Calculated properties

Q: What does DFT-r2SCAN give for RbV2SbO8 (Pnma)?
A: The electrons per atom (filled shells, Rb 4p) is 6.0, the band centre from the valence band top (filled shells, Rb 4p) is -7.87 eV, the electrons per atom (filled shells, V 3d) is 2.9, the band centre from the valence band top (filled shells, V 3d) is -2.82 eV, the electrons per atom (filled shells, Sb 5s) is 0.6 and the band centre from the valence band top (filled shells, Sb 5s) is -7.86 eV.

Q: What does r2SCAN+U give for CaNiNpO₆ (calcium nickel neptunium oxide) (C2/c)?
A: The nearest neighbours (Ni–O) is 1.88 Å, the nearest neighbours (Np–O) is 1.95 Å and the nearest neighbours (Ca–O) is 2.35 Å.

Q: What does DFT-r2SCAN give for Ba₃Pt₄In₂ intermetallic (C2/m)?
A: The electrons per atom (filled shells, In 5p) is 2.1 and the band centre from the Fermi level (filled shells, In 5p) is -3.07 eV.

Task: estimate the DFT-r2SCAN result for half-Heusler HfPtSn.
Answer: mean electron effective mass 0.77 electron masses

Q: What does DFT-r2SCAN give for La2YAg2 (P4/mbm)?
A: The permittivity at 633 nm (ε1) is -7.3 and the permittivity at 633 nm (ε2) is 11.

Q: What does DFT-r2SCAN give for La₅Cu₂Ge (lanthanum copper germanide) (I4/mcm)?
A: The plasma frequency is 2.26 eV, the rms Fermi velocity is 2.34 ×10⁵ m/s, the resistivity times mean free path is 24.4 ×10⁻¹⁶ Ω m², the lowest plasma frequency is 2.18 eV, the highest plasma frequency is 2.30 eV and the resistivity times mean free path along best axis is 24.0 ×10⁻¹⁶ Ω m².

Task: estimate the DFT-r2SCAN result for ScRhIrGa (F-43m).
Answer: electrons per atom (filled shells, Sc 3d) 1.9, band centre from the Fermi level (filled shells, Sc 3d) -3.19 eV, electrons per atom (filled shells, Rh 4d) 8.4, band centre from the Fermi level (filled shells, Rh 4d) -3.07 eV, electrons per atom (filled shells, Ir 5d) 8.1 and band centre from the Fermi level (filled shells, Ir 5d) -3.20 eV

Task: estimate the DFT-r2SCAN result for Sc₃Co₂Si₇ (scandium cobalt silicide) (Cmmm).
Answer: states at the Fermi level 0.49 per eV per atom